DFT results

We ran DFT-r2SCAN on an In atom (with a share of the trapped electrons; neighbours O at 2.19, 2.32, 2.33 and 2.62 Å; nearest metal In at 2.94 Å; 1.34 Å from the defect) at an O vacancy (charge 0; the missing O was bonded to 2 In and 1 Ga; nearest metals In at 1.3 Å, In at 1.9 Å, Ga at 2.6 Å, Zn at 3.1 Å and In at 3.9 Å) in amorphous indium gallium zinc oxide with an atomic ratio of In:Ga:Zn = 4:1:1 (remark: a learned potential made the glass) and found that its change in atomic-sphere s occupancy Δns (same atom, with the defect minus without) is 0.24. When an In atom (with a share of the trapped electrons; neighbours O at 2.17, 2.19, 2.29 and 2.32 Å; nearest metal Zn at 2.57 Å; 4.3 Å from the defect) at interstitial H (charge -1; as a hydroxyl; nearest metals Zn at 2.3 Å, Ga at 2.3 Å, In at 2.5 Å, Ga at 2.8 Å and Ga at 3.0 Å) in amorphous indium gallium zinc oxide with an atomic ratio of In:Ga:Zn = 1:4:1 is calculated with DFT-r2SCAN (remark: a learned potential made the glass; metals trap two of the electrons, and in HSE06 such forms are almost never as stable as charge +1), the change in atomic-sphere s occupancy Δns (same atom, with the defect minus without) is 0.19. We ran DFT-r2SCAN on a Zn atom (with a share of the trapped electrons; neighbours O at 1.96, 1.99 and 2.00 Å; nearest metal Zn at 2.72 Å; 3.24 Å from the defect) at an O vacancy holding one H (charge -1; as H on metal; the missing O was bonded to 2 In and 2 Zn; nearest metals Zn at 1.9 Å, In at 2.1 Å, In at 2.3 Å, Zn at 2.7 Å and Zn at 3.2 Å) in a-In-Zn-O (cation ratio In:Zn = 1:2) (remark: a learned potential made the glass; it may ionize in a larger cell; metals trap two of the electrons, and in HSE06 such forms are almost never as stable as charge +1) and found that its change in atomic-sphere s occupancy Δns (same atom, with the defect minus without) is 0.05. We ran DFT-r2SCAN on an In atom (with a share of the trapped electrons; neighbours O at 2.16, 2.20, 2.29, 2.40 and 2.55 Å; nearest metal Zn at 2.65 Å; 5.23 Å from the defect) at interstitial H (charge -1; as a hydroxyl; nearest metals Ga at 2.4 Å, Ga at 2.6 Å, Ga at 2.6 Å, Zn at 2.7 Å and Zn at 2.8 Å) in amorphous In-Ga-Zn oxide (In:Ga:Zn = 1:1:4) (remark: a learned potential made the glass; it may ionize in a larger cell; metals trap two of the electrons, and in HSE06 such forms are almost never as stable as charge +1; includes a lasting rearrangement of the glass) and found that its change in atomic-sphere s occupancy Δns (same atom, with the defect minus without) is 0.13.